Computed values

Task: estimate the HISS result for MnPt8 in I4/mmm (remark: doubtful).
Answer: volume per atom 15.1 Å^3/atom